Calculated properties

Ag2HfF6 in P-62m, at 300 K by r²SCAN => κ-weighted median phonon group velocity for transport along the most conductive direction 2.2 km s⁻¹, median phonon scattering time for heat-carrying modes in the direction of best heat conduction 0.69 ps
BaMnO₃ in #185, for T = 300 K by r²SCAN+U => κ-weighted median phonon group velocity for transport along the most conductive direction 7.4 km s⁻¹, median phonon scattering time for heat-carrying modes in the direction of best heat conduction 4.1 ps
Cs₂AgTaS₄ in #70, for T = 300 K by r²SCAN+rVV10 => median vg of heat-carrying phonons along the direction of lowest κ 0.88 km s⁻¹, median τ of heat-carrying phonons along the direction of lowest κ 8.4 ps
Ca₂GaRhO₅ in #36, for T = 300 K by r²SCAN => κ-weighted median phonon group velocity for transport along the most conductive direction 2.7 km s⁻¹, median phonon scattering time for heat-carrying modes in the direction of best heat conduction 3.8 ps
LaI₃ in #63, for T = 600 K by r²SCAN+rVV10 => κ-weighted median phonon group velocity for transport along the most conductive direction 1.2 km s⁻¹, median phonon scattering time for heat-carrying modes in the direction of best heat conduction 4.5 ps
La2SnS5 in Pbam, at 300 K by r²SCAN => median vg of heat-carrying phonons along the direction of lowest κ 1.5 km s⁻¹, median τ of heat-carrying phonons along the direction of lowest κ 5.8 ps
TaSe3 in P21/m, at 600 K by r²SCAN+rVV10 => κ-weighted median phonon group velocity for transport along the most conductive direction 1.6 km s⁻¹, median phonon scattering time for heat-carrying modes in the direction of best heat conduction 8.6 ps
La2Zr2O5S2 in I4/mmm, at 600 K by r²SCAN => median vg of heat-carrying phonons along the direction of lowest κ 2.3 km s⁻¹, median τ of heat-carrying phonons along the direction of lowest κ 21 ps
Ga₂Al₂GeO₈ in #12, for T = 600 K by r²SCAN => κ-weighted median phonon group velocity for transport along the most conductive direction 3.3 km s⁻¹, median phonon scattering time for heat-carrying modes in the direction of best heat conduction 2.7 ps
Tl₂HfSe₃ in #11, for T = 300 K by r²SCAN+rVV10 => median vg of heat-carrying phonons along the direction of lowest κ 0.98 km s⁻¹, median τ of heat-carrying phonons along the direction of lowest κ 12 ps
Zr2Se in Pnnm, at 300 K by r²SCAN => median vg of heat-carrying phonons along the direction of lowest κ 1.5 km s⁻¹, median τ of heat-carrying phonons along the direction of lowest κ 12 ps
MoSeS in #164, for T = 300 K by r²SCAN+rVV10 => κ-weighted median phonon group velocity for transport along the most conductive direction 2.8 km s⁻¹, median phonon scattering time for heat-carrying modes in the direction of best heat conduction 33 ps
Ba2Cu3O5 in Cmmm, at 600 K by r²SCAN => κ-weighted median phonon group velocity for transport along the most conductive direction 2.3 km s⁻¹, median phonon scattering time for heat-carrying modes in the direction of best heat conduction 2.5 ps
CuMgO2 in I41/amd, at 300 K by r²SCAN => median vg of heat-carrying phonons along the direction of lowest κ 3.1 km s⁻¹, median τ of heat-carrying phonons along the direction of lowest κ 110 ps
Sc₂Te₃ in #11, for T = 600 K by r²SCAN+rVV10 => median vg of heat-carrying phonons along the direction of lowest κ 1.2 km s⁻¹, median τ of heat-carrying phonons along the direction of lowest κ 17 ps
PdBr₂ in #15, for T = 300 K by r²SCAN+rVV10 => κ-weighted median phonon group velocity for transport along the most conductive direction 1.2 km s⁻¹, median phonon scattering time for heat-carrying modes in the direction of best heat conduction 5.8 ps
RbLuO₂ in #166, for T = 300 K by r²SCAN => median vg of heat-carrying phonons along the direction of lowest κ 1.6 km s⁻¹, median τ of heat-carrying phonons along the direction of lowest κ 12 ps
Ca3Cu2Zn2As4 in P-3m1, at 300 K by r²SCAN => κ-weighted median phonon group velocity for transport along the most conductive direction 1.9 km s⁻¹, median phonon scattering time for heat-carrying modes in the direction of best heat conduction 8.6 ps
BaYAgSe₃ in #63, for T = 300 K by r²SCAN+rVV10 => κ-weighted median phonon group velocity for transport along the most conductive direction 1.7 km s⁻¹, median phonon scattering time for heat-carrying modes in the direction of best heat conduction 9.5 ps
LaZnSbS in R-3m, at 300 K by r²SCAN+rVV10 => median vg of heat-carrying phonons along the direction of lowest κ 1.4 km s⁻¹, median τ of heat-carrying phonons along the direction of lowest κ 25 ps
PdGeSe₃ in #12, for T = 300 K by r²SCAN+rVV10 => median vg of heat-carrying phonons along the direction of lowest κ 0.76 km s⁻¹, median τ of heat-carrying phonons along the direction of lowest κ 27 ps
HfSe₃ in #11, for T = 600 K by r²SCAN+rVV10 => median vg of heat-carrying phonons along the direction of lowest κ 1.3 km s⁻¹, median τ of heat-carrying phonons along the direction of lowest κ 31 ps
PtS2 in R-3m, at 600 K by r²SCAN+rVV10 => κ-weighted median phonon group velocity for transport along the most conductive direction 2.8 km s⁻¹, median phonon scattering time for heat-carrying modes in the direction of best heat conduction 34 ps
TaOI₂ in #12, for T = 600 K by r²SCAN+rVV10 => median vg of heat-carrying phonons along the direction of lowest κ 1.1 km s⁻¹, median τ of heat-carrying phonons along the direction of lowest κ 35 ps
InRhF₆ in #12, for T = 300 K by r²SCAN+rVV10 => κ-weighted median phonon group velocity for transport along the most conductive direction 3.2 km s⁻¹, median phonon scattering time for heat-carrying modes in the direction of best heat conduction 1.6 ps
FeTaTe₃ in #11, for T = 300 K by r²SCAN+rVV10 => κ-weighted median phonon group velocity for transport along the most conductive direction 1.3 km s⁻¹, median phonon scattering time for heat-carrying modes in the direction of best heat conduction 19 ps
AlB₂ in #191, for T = 600 K by r²SCAN => κ-weighted median phonon group velocity for transport along the most conductive direction 6.9 km s⁻¹, median phonon scattering time for heat-carrying modes in the direction of best heat conduction 0.58 ps
AlSe in #194, for T = 300 K by r²SCAN+rVV10 => median vg of heat-carrying phonons along the direction of lowest κ 1.3 km s⁻¹, median τ of heat-carrying phonons along the direction of lowest κ 44 ps
HoAsSe in #62, for T = 600 K by r²SCAN => κ-weighted median phonon group velocity for transport along the most conductive direction 1.6 km s⁻¹, median phonon scattering time for heat-carrying modes in the direction of best heat conduction 4.2 ps
BiS₂ in #12, for T = 300 K by r²SCAN+rVV10 => κ-weighted median phonon group velocity for transport along the most conductive direction 1.3 km s⁻¹, median phonon scattering time for heat-carrying modes in the direction of best heat conduction 8.6 ps
BaMnO₂Se in #63, for T = 600 K by r²SCAN => κ-weighted median phonon group velocity for transport along the most conductive direction 5.0 km s⁻¹, median phonon scattering time for heat-carrying modes in the direction of best heat conduction 1.3 ps
CaB₂C₆ in #42, for T = 600 K by r²SCAN => median vg of heat-carrying phonons along the direction of lowest κ 4.4 km s⁻¹, median τ of heat-carrying phonons along the direction of lowest κ 4.7 ps